Compound, System, Functional, Remark, Result
Mo(110) surface with θ_O = 0.5 ML in threefold hollow sites and (2×1) order, "one impact of a neutral 50 eV Ar atom, incident along the normal, on a line that passes 0.72 Å from O 1.1 Å above the top and 0.97 Å from Mo 0.1 Å below the top, slab at 0 K", r2SCAN molecular dynamics, "one trajectory, not a mean", "max. Ar depth relative to the highest host atom (positive below, negative above) -1.08 Å; distance of closest approach between the projectile and any Mo atom 1.52 Å; distance of closest approach between the projectile and any O atom 1.38 Å; maximum E_recoil over all Mo atoms of the slab 17.11 eV; maximum E_recoil over all O atoms of the slab 8.83 eV"
GaN(0001) carrying 3 Cl per 4 outermost Ga, "one impact of a neutral 50 eV Ar atom, incident along the normal, aimed at a point 0.1 Å from the highest atom, which is Cl, on a line that passes 0.13 Å from Cl 2.1 Å above the top and 0.40 Å from Ga at the top, slab at 0 K", r2SCAN molecular dynamics, "one trajectory, not a mean", "max. Ar depth relative to the highest host atom (positive below, negative above) -2.98 Å; distance of closest approach between the projectile and any Cl atom 1.35 Å; distance of closest approach between the projectile and any Ga atom 3.12 Å; maximum E_recoil over all N atoms of the slab 2.60 eV; maximum E_recoil over all Ga atoms of the slab 28.83 eV; maximum E_recoil over all Cl atoms of the slab 26.37 eV"